Simulation summary

| Formula | Space group | System | Functional | Result |
|---|---|---|---|---|
| monoclinic TaWCu$_2$ | Pm | - | PBEsol | average Cu-site bond length (12 nearest neighbors) 2.732 Å |
| triclinic As$_2$SnSe$_5$ | P1 | constrained to the Sb$_2$SnSe$_5$ lattice | rVV10 | min. optical phonon freq. at Γ (imag. as negative) 34.84 cm-1 |
| rhombohedral GdScO$_2$ | R$\bar{3}$m | - | PBEsol | bulk modulus K 119 GPa |
| Sc3Co6In2Ga | C2/m | - | r2SCAN | average Ga-site bond length (14 nearest neighbors) 2.787 Å |
| monoclinic Ag$_2$HgSnS$_2$Te$_2$ | C2 | - | rev-vdW-DF2 | V/N 29 Å3/atom |
| cubic MgSnCu$_4$ | F$\bar{4}$3m | - | PBEsol | electron-phonon coupling parameter 0.143; electron mean free path λ (300 K) 25.10 nm |
| K3InI4 | I4/mmm | +3% uniaxial strain along [100], other dimensions held | r2SCAN | mean NN distance 3.527 Å; distance from indium to the closest atom in its first coordination shell 3.522 Å; first-shell In bond distance (max.) 3.636 Å |
| tetragonal Sr$_2$AuAl$_7$ | P$\bar{4}$m2 | - | r2SCAN | cell length a 4.362 Å; cell parameter along the c axis 11.41 Å; D$_{calc}$ 4.290 g/cm3; mean NN distance 2.793 Å |